Within r2SCAN ΔSCF on r2SCAN+rVV10 geometries, an O atom (bonded to C, and to Zn of the surface) of intact adsorbed CO2 on bare a-InGaZnO$_4$ (adsorbed at an areal density of 0.86/nm²) (remark: not checked against measurements; one small patch, and a learned potential made the glass; a bond of the surface opens) is found to have a core-level O 1s binding-energy shift (relative to O bonded to C in gaseous CO2) of -3.49 eV, an initial-state part of the O 1s shift (relative to O bonded to C in gaseous CO2) of -0.99 eV and a final-state (screening) part of the O 1s shift (relative to O bonded to C in gaseous CO2) of -2.50 eV.